Simulation summary

GaF3(01-12) with one added GaF3 unit, added Ga atom (originally bonded to 6 F) carrying 3 I (the surface has 3 F fewer), 2.01 nm² cell / r2SCAN+rVV10 (remark: a state may be metastable) / Bader charge on Ga: 1.26 e / total Bader charge on the ligands: -0.79 e / outward displacement of the Ga atom: 1.01 Å / shortest surface bond of the Ga atom: 1.92 Å / residual coordination number of the Ga atom to the surface: 1